Formula & System & Theory & Remark & Result \\
\hline
4-layer stack of InSe in AbbA BccB CaaC AbbA stacking & planes listed from the bottom, A/B/C for anions, doped via symmetric top and back gates, Fermi-Dirac smearing of 300 K, atomic coordinates frozen & r2SCAN+rVV10 & not checked against measurements & share of the carriers on layer 1 from the bottom with 3×10¹³ holes per cm² 0.20; share of the carriers on layer 2 from the bottom with 3×10¹³ holes per cm² 0.30; share of the carriers on layer 3 from the bottom with 3×10¹³ holes per cm² 0.30; share of the carriers on layer 4 from the bottom with 3×10¹³ holes per cm² 0.20; share of the carriers on layer 1 from the bottom with 1×10¹³ holes per cm² 0.17; share of the carriers on layer 2 from the bottom with 1×10¹³ holes per cm² 0.34 \\
few-layer H-MoTe₂ (3 layers, AbA CaC AbA stacking order) & planes listed from the bottom, A/B/C for anions, doped via symmetric top and back gates, Fermi-Dirac smearing of 300 K, atomic coordinates frozen & r2SCAN+rVV10 & not checked against measurements & share of the carriers on layer 1 from the bottom with 3×10¹³ holes per cm² 0.40; share of the carriers on layer 2 from the bottom with 3×10¹³ holes per cm² 0.21; share of the carriers on layer 3 from the bottom with 3×10¹³ holes per cm² 0.40; share of the carriers on layer 1 from the bottom with 1×10¹³ holes per cm² 0.36; share of the carriers on layer 2 from the bottom with 1×10¹³ holes per cm² 0.28; share of the carriers on layer 3 from the bottom with 1×10¹³ holes per cm² 0.36 \\